Compound; Symmetry; Case; Method; Result
Sc2IrCu; Fm-3m; neutral Sc-on-Ir antisite, 32-atom cell, from the pure elements; r²SCAN; formation enthalpy 3.5 eV
Hg₂MgTe₃; Imm2; Be at the Mg position (Be_Mg), 1 of 5 replaced; PBEsol; substitutional energy 1.1 eV
Zn₄Rh₂Y(001); P4₂/mnm; film thickness 10.3 Å; r²SCAN; work function 4.2 eV
Sn₃Pd₂; P6₃/mmc; -; WC; electronic DOS in a window of about ±0.2 eV centered on the Fermi energy 0.344 states/eV per atom